DFT results

At the DFT-PBEsol level, TiO₂:Al,H (rutile, 1 Al_Ti + 1 H_i in 8 f.u.) (0% biaxially strained (001) film, most favorable arrangement found, P1 structure, a ≤ b in the ideal rutile setting) (remark: not checked against measurements; undoped rutile TiO2 comes out much too soft; includes local shifts around the defects) shows an average polar displacement of Ti along a of 0.046 Å, a mean Ti polar displacement ⟨u_b⟩ of 0.004 Å, an average polar shift of Ti in the c direction of 0.053 Å and a polarization P from ionic displacements and formal charges of 11.9 μC/cm².

According to DFT (LDA), O-site co-substituted SrTiO₃ perovskite (1 N + 1 F, 4-f.u. cell) (most stable configuration found, stress-free, Pm symmetry, pseudocubic setting (a ≤ b ≤ c)) (remark: not checked against measurements; functionals give different space groups; omits the quantum motion that keeps real SrTiO3 non-polar; includes local shifts around the defects) has an average polar displacement of Ti along a of 0.039 Å, a mean Ti polar displacement ⟨u_b⟩ of 0.000 Å and an average polar shift of Ti in the c direction of 0.032 Å.

According to DFT (LDA), a SrTiO₃–LaAlO₃ perovskite superlattice with (111) orientation (alternating 3 and 1 cation layers, stress-free, space group P1, pseudocubic axes with a ≤ b ≤ c) (remark: not checked against measurements; omits the quantum motion that keeps real SrTiO3 non-polar) has an average polar displacement of Ti along a of 0.022 Å, a mean Ti polar displacement ⟨u_b⟩ of 0.015 Å and an average polar shift of Ti in the c direction of 0.017 Å.

According to r2SCAN+rVV10, perovskite SrTiO₃ with 3 Ti replaced by Zr in a supercell of 8 formula units (one SQS realization, zero-stress geometry, s.g. P1, a ≤ b ≤ c in pseudocubic notation) (remark: not checked against measurements; omits the quantum motion that keeps real SrTiO3 non-polar; includes local shifts around the defects) has an average polar displacement of Ti along a of 0.079 Å, a mean Ti polar displacement ⟨u_b⟩ of 0.079 Å and an average polar shift of Ti in the c direction of 0.047 Å.